DFT results

Q: What does vdW-DF2 give for tantalum(IV) telluride [P63/mmc] (on the lattice of VTe2)?
A: The lowest optical phonon at the zone centre (negative if imaginary) is 16.63 cm⁻¹.

Q: What does MACE-MPA-0 (machine-learned potential) give for YRhAuCd [Pmmm]?
A: The formation energy is -0.55 eV per atom.

Task: estimate the PBEsol result for cadmium carbodiimide [R-3m] (+2.4% shear strain between [11-20] and [1-100]).
Answer: energy relative to the unstrained cell 0.686 meV/atom and shear stress 0.698 GPa

Q: What does HSE12 give for Cd6Se5Te [P3m1]?
A: The computed smallest direct gap is 1.178 eV.

Q: What does rVV10 give for W4Se5STe2 [P1] (remark: doubtful: it relaxed to a cell whose proportions differ from the given one's by over 8%)?
A: The volume is 22.4 Å³ per atom.

Task: estimate the LDA result for Ti2N2O [Cmc21].
Answer: lowest optical phonon at the zone centre (negative if imaginary) 99.63 cm⁻¹

Task: estimate the PBEsol result for NaAgGa2O4 [R-3m] (2 + 2 superlattice).
Answer: formation energy -1.47 eV per atom

Q: What does r2SCAN give for HfScCu [I4mm] (on the lattice of HfTiCu)?
A: The mean distance to the nearest neighbour is 2.717 Å and the mean distance from the Sc site to its 13 nearest neighbours is 2.962 Å.

Task: estimate the r2SCAN result for InGaAl2Sb3As [Cm].
Answer: formation energy -0.31 eV per atom

Q: What does r2SCAN give for BeZnCd4Te6 [Cm]?
A: The volume is 31.6 Å³ per atom.

Q: What does PET-OMAD-S (machine-learned potential) give for LuSc2InN4 [I4/mmm]?
A: The elastic constant C44 is 138.2 GPa, the Poisson's ratio (Hill average) is 0.218, the longitudinal speed of sound in a polycrystal is 6.913 km/s, the transverse speed of sound in a polycrystal is 4.151 km/s and the elastic Debye temperature is 598.0 K.

Task: estimate the HSE06 result for Ni2AgGa2 [P-3m1] (on the lattice of Pt2AgGa2).
Answer: lowest optical phonon at the zone centre (negative if imaginary) 84.24 cm⁻¹

Q: What does LDA give for AsNO [Cc]?
A: The computed band gap is 3.03 eV.

Task: estimate the PBEsol result for SrSnN2 [I-42d].
Answer: hole mass (harmonic mean over directions) 0.599 m_e and highest zone-centre vibration of the computed cell 652.5 cm⁻¹

Task: estimate the Stillinger-Weber (force field) result for Zn3HgS4 [Amm2].
Answer: volume 23.3 Å³ per atom

Q: What does SevenNet-l3i5 (machine-learned potential) give for Pt4Zn3Al [I4/mmm]?
A: The shear modulus (Hill average) is 36.87 GPa, the Young's modulus (Hill average) is 103.6 GPa, the elastic constant C11 is 230.7 GPa, the elastic constant C12 is 166.1 GPa, the elastic constant C13 is 154.8 GPa and the elastic constant C33 is 228.8 GPa.